crystal & space group & case & method & remark & result \\
\hline
CoNi8CuSn2 & P3m1 & - & r2SCAN meta-GGA & - & net magnetic moment 0.34 μB per atom \\
Hf$_7$Ru & I4/mmm, no. 139 & - & MACE-MPA-0 (machine-learned potential) & doubtful: it relaxed to a cell whose proportions differ from the given one's by over 8%; without LO-TO splitting & highest zone-center phonon frequency 133 cm⁻¹ \\
SrPbW$_2$O$_8$ & I-4, no. 82 & - & DFT (PBEsol) & - & volume 14.7 Å³ per atom \\
C$_{14}$H$_{14}$Cl$_2$N$_2$OZn & P-1, no. 2 & pressurized to 1 GPa & DFT-LDA & - & computed band gap 1.78 eV \\
Ta2Cr2AlC3 & P63/mmc & - & DFT (PBEsol) & - & volume 11.2 Å³ per atom \\
MgZn$_4$STe$_4$ & I-4m2, no. 119 & +4.5% [110] uniaxial strain, lateral dimensions fixed & mTASK & - & computed smallest direct gap 2.620 eV \\
Nb$_3$Si$_5$C$_8$ & P3m1, no. 156 & pressurized to 3 GPa & HSE06 hybrid DFT & - & computed band gap 0.00 eV \\
SnPbCd6Se6Te2 & Pm & on the lattice of SnPbGe6Se6Te2 & DFT (PBEsol) & - & mean distance to the nearest neighbour 2.853 Å; mean distance from the Cd site to its 6 nearest neighbours 2.855 Å \\
CoNi7Si2 & I4/mmm & - & MS0 & not the ground state; doubtful: it includes the strain energy of another functional's geometry & formation energy -0.14 eV per atom \\
CH$_4$N$_2$Se & P2$_1$2$_1$2, no. 18 & - & r2SCAN+D3(BJ) & - & computed smallest direct gap 3.414 eV \\
Ag$_3$AsS$_4$ & Pmn2$_1$, no. 31 & shear strain of +2.25% between the [100] and [010] directions & r2SCAN meta-GGA & - & hole mass (harmonic mean over directions) 0.630 m_e; energy relative to the unstrained cell 0.417 meV/atom; shear stress 0.258 GPa \\
Y$_5$ScNi$_2$Zn$_4$ & C2/m, no. 12 & +1% biaxial strain parallel to (001) & HSE12s & - & density of states within about 0.4 eV of the Fermi level 0.550 states/eV per atom; energy relative to the unstrained cell 1.542 meV/atom; mean in-plane stress, positive in tension 1.249 GPa \\
Fe$_2$AgAl$_3$ & P4/mmm, no. 123 & - & HSE03 & - & density of states within about 0.2 eV of the Fermi level 0.310 states/eV per atom; spin polarisation near the Fermi level -45.66 %; largest spin moment on one atom 0.598 μB \\
PtPdGeSi & Pm, no. 6 & -1% axial strain in the [001] direction & r2SCAN meta-GGA & - & density of states within about 0.2 eV of the Fermi level 0.240 states/eV per atom; energy relative to the unstrained cell 0.673 meV/atom; uniaxial stress, positive in tension -1.528 GPa \\
HgCdTe$_2$ & R3m, no. 160 & same cell size and shape as PbCdTe$_2$ & r2SCAN meta-GGA & - & hole mass (harmonic mean over directions) 0.208 m_e \\
MgSiS3 & C2/c & - & r2SCAN meta-GGA & - & hole mass (harmonic mean over directions) 1.127 m_e \\
La2AsBi & P4/mmm & - & BLYP & without LO-TO splitting & highest zone-center phonon frequency 128 cm⁻¹ \\
CoV & Pm-3m, no. 221 & +1% [110] uniaxial strain, lateral dimensions fixed & LAK & - & density of states within about 0.2 eV of the Fermi level 0.348 states/eV per atom; mean Fermi velocity 2.597 10⁵ m/s; spin polarisation near the Fermi level 76.52 %; largest spin moment on one atom 1.787 μB; energy relative to the unstrained cell 1.182 meV/atom; uniaxial stress, positive in tension 3.363 GPa \\
LiCu3ZrTe4 & P-43m & - & PET-OMat-S (machine-learned potential) & - & formation energy -0.50 eV per atom \\
Co$_2$Sn$_3$ & P-4c2, no. 116 & +2% biaxial strain parallel to (001) & DFT (PBEsol) & - & strain normal to the (001) plane -1.772 % \\
Mn$_2$Co$_3$Sn & Cmmm, no. 65 & - & PET-OMat-S (machine-learned potential) & - & formation energy -0.03 eV per atom \\
LaSb$_2$ & P4/nmm, no. 129 & - & DFT (PBEsol) & - & density of states within about 0.4 eV of the Fermi level 0.712 states/eV per atom \\
Ag$_2$PbSiO$_4$ & I-4, no. 82 & - & DFT (PBEsol) & - & volume 14.1 Å³ per atom \\
Ni$_{12}$AlSi$_3$ & P4/mmm, no. 123 & +1.5% axial strain in the [001] direction & DFT (PBEsol) & - & volume 10.5 Å³ per atom \\